Calculated properties

amorphous SiO<sub>2</sub> with 4.1 OH per 100 Å² of surface, reaction [C6H5O3P]H* + Ru(EtCp)2 → [C6H5O3P]Ru(EtCp)* + EtCpH (Ru(EtCp)2 = bis(ethylcyclopentadienyl)ruthenium) at a full inhibitor layer of phenylphosphonic acid (bound by PhPO3H2 + OH* → PC6H6O3* + H2O; 3.4 per nm²), 1.45 nm² cell, gas at 10 Pa by transition-state theory on r2SCAN+rVV10 (remark: not checked against measurements; from a constrained structure, not a true saddle; one patch of a glass that a learned potential made; the slab has a lower form; with estimated vibrations) => log10 of the site-normalized net reaction rate in s⁻¹ at 150 °C, with competing channels neglected -24.0, log10 of the site-normalized net reaction rate in s⁻¹ at 250 °C, with competing channels neglected -20.1, log10 of the site-normalized net reaction rate in s⁻¹ at 350 °C, with competing channels neglected -17.4
clean W(110) surface, reaction C6H6N* + H2O → aniline + OH* at a full inhibitor layer of aniline (bound by aniline → C6H6N* + ½ H2; 2.7 per nm²), 1.48 nm² cell by r2SCAN+rVV10 => H–N separation at the saddle point for the bond that forms 1.36 angstrom, d<sub>TS</sub>(O–H) of the bond cleaved in the reaction 1.17 angstrom, shorter of the two scissile nitrogen–tungsten bond distances at the transition state 2.24 angstrom, nitrogen–tungsten distance in the transition state for the longer of the two such bonds broken in the reaction 3.27 angstrom, smallest of the 9 scissile carbon–tungsten bond distances at the transition state 2.20 angstrom, longest carbon–tungsten distance in the transition state among the 9 such bonds broken in the reaction 2.79 angstrom
TiN(100) (clean surface), reaction WCl5 → WCl4* + Cl* at a full inhibitor layer of aniline (bound by aniline → C6H6N* + ½ H2; 4.5 per nm²), 1.78 nm² cell, gas at 10 Pa by transition-state theory on optB88-vdW//r2SCAN+rVV10 (remark: not checked against measurements; from a constrained structure, not a true saddle; the top may be a constrained point on the way into the layer; with estimated vibrations) => log10 of the reverse rate constant in s⁻¹ at 400 °C 6.3
hydroxylated m-ZrO<sub>2</sub>(-111) with 4.5 bridging OH/nm², reaction Zr(NMe2)4 → Zr(NMe2)3* + NMe2* (Zr(NMe2)4 = tetrakis(dimethylamido)zirconium) at a full inhibitor layer of acetylacetone (enol) (bound by Hacac + OH* → C5H7O2* + H2O; 3.0 per nm²), 1.33 nm² cell, gas at 10 Pa by transition-state theory on ωB97M-V//r2SCAN+rVV10 (remark: not checked against measurements; from a constrained structure, not a true saddle; with estimated vibrations) => decadic logarithm of the rate coefficient in s⁻¹ for reaction out of the adsorbed state at 250 °C -26.6
bare TaN(100) (cubic, distorted), tetrakis(dimethylamido)hafnium adsorbed, 1.54 nm² cell by transition-state theory on optB88-vdW//r2SCAN+rVV10 (remark: not checked against measurements; a structure isn't fully relaxed; includes a rearrangement of the surface; its electronic state is in doubt; the ideal slab's distortion is peculiar to this cell) => Arrhenius E<sub>a</sub> for molecular desorption at 250 °C 3.63 eV, log10 of the rate coefficient for molecular desorption in s⁻¹ at 150 °C -19.4, log10 of the rate coefficient for molecular desorption in s⁻¹ at 250 °C -11.1, log10 of the rate coefficient for molecular desorption in s⁻¹ at 350 °C -5.5, log10 of the rate coefficient for molecular desorption in s⁻¹ at 450 °C -1.5
amorphous TiO<sub>2</sub> with 4.1 OH·nm⁻² following the surface reaction O-H* + Ru(cymene)(chd) → O-Ru(cymene)(chd·H)*, reaction Ru(cymene)(chd·H)* + H2 → Ru(chd·H)(H2)* + cymene (with the co-reactant's H-H bond parted), 1.46 nm² cell by r2SCAN+rVV10 (remark: not checked against measurements; a lower path may exist; an approximate top, which may be no true saddle; one patch of a glass that a learned potential made) => activation barrier from the adsorbed state 1.68 eV, ΔE‡ relative to the separated reactants 1.59 eV
clean Cu(111) surface, reaction CoCp(CO)2 → Co(CO)2* + C5H5* (CoCp(CO)2 = dicarbonyl(cyclopentadienyl)cobalt), 0.88 nm² cell, gas at 10 Pa by transition-state theory on optB88-vdW//r2SCAN+rVV10 (remark: r2SCAN+rVV10 missed its lab check on sticking probabilities; a lower path may exist; a structure isn't fully relaxed; its electronic state is in doubt; the path was followed in a higher electronic state; the product can fall back, so it assumes a further step that takes 1 s; the saddle may be that of another motion; with estimated vibrations) => log10 of the site-normalized net reaction rate in s⁻¹ at 150 °C, with competing channels neglected -4.4, log10 of the site-normalized net reaction rate in s⁻¹ at 250 °C, with competing channels neglected -6.1, log10 of the site-normalized net reaction rate in s⁻¹ at 350 °C, with competing channels neglected -7.2, log10 of the site-normalized net reaction rate in s⁻¹ at 450 °C, with competing channels neglected -8.0
H:Si<sub>0.5</sub>Ge<sub>0.5</sub>(100)-2×1 (one H per dimer atom) vs a-SiO<sub>2</sub> (4.1 OH nm⁻²), initial uptake of (tert-butyl)phosphine with no inhibitor, precursor at 10 Pa by transition-state theory on rev-vdW-DF2//r2SCAN+rVV10 (no better than guessing on published processes) (remark: this method missed its lab check on sticking probabilities; first steps on ideal surfaces, not a film's selectivity; one patch of a glass that a learned potential made; the limits are for a further step that takes 1 s or no time; the slab has a lower form; this approach missed its lab check on selectivity; uptake on SiO2 may be too low) => lower bound of the base-10 logarithm of the relative uptake rate on hydrogen-terminated SiGe versus SiO<sub>2</sub> at 400 °C 3.1, lower bound of the base-10 logarithm of the relative uptake rate on hydrogen-terminated SiGe versus SiO<sub>2</sub> at 500 °C 2.9, lower bound of the base-10 logarithm of the relative uptake rate on hydrogen-terminated SiGe versus SiO<sub>2</sub> at 600 °C 2.7, upper bound on log10 of the uptake rate ratio of H-terminated SiGe to SiO<sub>2</sub> at 400 °C 11.4, upper bound on log10 of the uptake rate ratio of H-terminated SiGe to SiO<sub>2</sub> at 500 °C 10.1, upper bound on log10 of the uptake rate ratio of H-terminated SiGe to SiO<sub>2</sub> at 600 °C 9.1
aminated m-HfO<sub>2</sub>(001) slab carrying bridge-bonded NH<sub>2</sub> (3.8 nm⁻²) and bridge-bonded OH (3.8 nm⁻²), reaction O-H* + HfCl4 → O-HfCl3* + HCl, 1.06 nm² cell, gas at 10 Pa by transition-state theory on ωB97M-V//r2SCAN+rVV10 (remark: r2SCAN+rVV10 missed its lab check on sticking probabilities; the slab has a lower form) => log10 of the site-normalized net reaction rate in s⁻¹ at 150 °C, with competing channels neglected -0.5, log10 of the site-normalized net reaction rate in s⁻¹ at 250 °C, with competing channels neglected 2.0, log10 of the site-normalized net reaction rate in s⁻¹ at 350 °C, with competing channels neglected 3.6, log10 of the site-normalized net reaction rate in s⁻¹ at 450 °C, with competing channels neglected 4.0
amorphous Ta<sub>2</sub>O<sub>5</sub> with 4.7 OH per 100 Å² of surface, reaction O-H* + MoCp2H2 → O-MoH2(C5H5)* + CpH (MoCp2H2 = bis(cyclopentadienyl)dihydridomolybdenum), 1.27 nm² cell, gas at 10 Pa by transition-state theory on HSE06-D3(BJ)//r2SCAN+rVV10 (remark: r2SCAN+rVV10 missed its lab check on sticking probabilities; one patch of a glass that a learned potential made; the slab has a lower form; with estimated vibrations) => log10 of the site-normalized net reaction rate in s⁻¹ at 150 °C, with competing channels neglected -15.2, log10 of the site-normalized net reaction rate in s⁻¹ at 250 °C, with competing channels neglected -9.9, log10 of the site-normalized net reaction rate in s⁻¹ at 350 °C, with competing channels neglected -7.8, log10 of the site-normalized net reaction rate in s⁻¹ at 450 °C, with competing channels neglected -6.8
amorphous MoO<sub>3</sub> with 4.1 OH/nm² (model of the native oxide on Mo), reaction Ru(tmm)(CO)3 → Ru(tmm)(CO)2* + CO (Ru(tmm)(CO)3 = tricarbonyl(trimethylenemethane)ruthenium) at a full inhibitor layer of aniline (bound by aniline + OH* → C6H6N* + H2O; 2.7 per nm²), less one molecule per cell,, 1.46 nm² cell, gas at 10 Pa by transition-state theory on rev-vdW-DF2//r2SCAN+rVV10 (remark: not checked against measurements; a structure isn't fully relaxed; from a constrained structure, not a true saddle; one patch of a glass that a learned potential made; with estimated vibrations) => log10 of the site-normalized net reaction rate in s⁻¹ at 150 °C, with competing channels neglected -13.9, log10 of the site-normalized net reaction rate in s⁻¹ at 250 °C, with competing channels neglected -11.2, log10 of the site-normalized net reaction rate in s⁻¹ at 350 °C, with competing channels neglected -9.3
clean Mo(110) surface, reaction Mo(CO)6 → Mo(CO)5* + CO* at a full inhibitor layer of N,N-dimethylaniline (bound by PhNMe2 → C8H10N* + ½ H2; 2.0 per nm²), less one molecule per cell,, 1.54 nm² cell by rev-vdW-DF2//r2SCAN+rVV10 (remark: not checked against measurements; an unconfirmed saddle) => ΔE‡ relative to the separated reactants -4.68 eV, activation barrier from the adsorbed state 0.32 eV, TS energy on the inhibited surface relative to that on the uninhibited surface, each at its best site -0.06 eV